First-principles data

According to DFT (PBEsol), Ge4SSeTe2 [R3m] (at 3 GPa) has a calculated band gap of 0.17 eV.
At the DFT (r2SCAN) level, InGa₆N₇ (indium gallium nitride) [R3m, no. 160] (remark: without LO-TO splitting) shows a highest Γ-point phonon frequency of 743 cm^-1.
According to RS-DDH, Zn₃MoO₆ (zinc molybdenum oxide) [R3, no. 146] has a calculated direct gap Eg,dir of 3.436 eV.
At the DFT (PBEsol) level, intermetallic CoPt₈ [I4/mmm, no. 139] shows a lowest zone-center optical phonon frequency (negative if imaginary) of 93.22 cm^-1.